Formula, Symmetry, Case, Method, Remark, Result
Ta2Au, Fmmm, "(100) surface, 9.1 Å film", r2SCAN+D3(BJ)-ATM+SOC, -, WF 4.1 eV
BaPdMnGa, "Cm, no. 8", -, LDA, -, magnetic moment 0.8 μB/atom
Ag2AlTe3(010), "Cc, no. 9", 6.6 Å thick layer, HSE06, -, theoretical band gap 0.0 eV
Ti3Fe, Pm-3n, -, r2SCAN+rVV10, -, density of states within about 0.4 eV of the Fermi energy 1.556 states/eV per atom
VPd2Zn, P4/mmm, "(110) surface, 7.7 Å film", r2SCAN+D3(BJ), -, surface energy γ 2.3 J m⁻²
NbPtGe(010), "P21/m, no. 11", 5.8 Å thick layer, PBEsol, -, density of states within about 0.2 eV of the Fermi energy 0.881 states/eV per atom
Co2Ni2Cu, P-3m1, "(10-10) surface, 6.4 Å film", r2SCAN, doubtful: it includes the strain energy of another functional's geometry, surface energy γ 2.6 J m⁻²
ZnBi2MnO6, "R3, no. 146", -, LDA, -, largest atomic spin magnetic moment 2.841 Bohr magnetons
In2AlGa2As4Bi, C2221, -, HSEsol, -, theoretical band gap 0.2 eV
FeIr4Rh3(010), "C2/m, no. 12", 6.7 Å thick layer, r2SCAN, -, WF 4.6 eV
Ti5VC2N4, "Cm, no. 8", "Hf_{Ti} (site 4 of 5), 1 of 15 replaced", LDA, -, density of states within about 0.4 eV of the Fermi energy 0.381 states/eV per atom
CsSrBi, "P4/nmm, no. 129", -, MACE-MPA-0+D3(BJ) (machine-learned potential), -, volume per atom 47 Å3/atom
trirutile MgBi2O6, -, "Mn_{Bi}, 1 of 8 replaced", PBEsol, -, substitutional energy -0.8 eV
Mg3Cu8Zn, "Cm, no. 8", "neutral Vac_{Cu} (site 2 of 6), 36-atom cell, chemical potentials of the pure elements", PET-OMat-S (machine-learned potential), -, formation enthalpy 1.0 eV
sulphotsumoite (Bi3Te2S), -, -, HSE06+D3(BJ), -, theoretical energy separation between the highest filled and lowest empty states 0.058 eV
Zr2CoNi, "P21/m, no. 11", -, vdW-DF3-opt1, -, density of states within about 0.2 eV of the Fermi energy 0.844 states/eV per atom